Computed values

Sc3Ga2N5 [C2/m], on the lattice of Sc3Al2N5 by DFT-PBE => mean distance to the nearest neighbour 2.113 Å, mean distance from the Ga site to its 6 nearest neighbours 2.163 Å
Ag by DFT-PBE => density of states within about 0.2 eV of the Fermi level 0.274 states/eV per atom, mean Fermi velocity 13.94 10⁵ m/s
In3As2Sb [I-4m2] by PBE0 => theoretical smallest direct gap 0.753 eV
GaIn3Li4Se8 [R3m, #160] by HSE06@PBE => theoretical smallest direct gap 0.935 eV
ordered W0.5Mo0.5Se2, freestanding sheet by HSE06@PBE => theoretical smallest direct gap 2.086 eV
Ga2In3P2As3 [R3m, #160], (0001) in-plane biaxial strain of -0.5% by WC => volume 25.3 Å³/atom
HfAg3 [Pm-3m], on the lattice of HfRh3 by WC => theoretical band gap 0.00 eV
NaBiRu2O6 [P4mm] by DFT-PBE => volume 12.6 Å³/atom
NiPS3, sheet, +3% biaxial strain in its plane by DFT (LDA) (remark: doubtful) => lowest optical phonon at the zone centre (negative if imaginary) 115.6 cm⁻¹
ordered Hf0.2Zr0.8O2 [R-3m, #166], at a pressure of 10 GPa by DFT-PBE => theoretical smallest direct gap 3.838 eV
AlGa3P3Sb [P3m1, #156], (10-10) in-plane biaxial strain of +1.5% by GFN1-xTB (tight binding) => volume 23.8 Å³/atom
Ta5TiC3Si3 [Cm] by PET-OMAD-S (machine-learned potential) => bulk modulus 198 GPa